First-principles data

Crystal; Symmetry; Theory; Bulk modulus [GPa]
Ca3AsI3; Pm-3m, #221; DFT-PBEsol; 33
Al3Ga3N4As2; P3m1, #156; PET-MAD-S 1.6 (machine-learned potential); 128